First-principles data

SiH (P-3m1), sheet, 3 layers
functional: r2SCAN+D3(BJ)
conduction band minimum below the vacuum level: 2.95 eV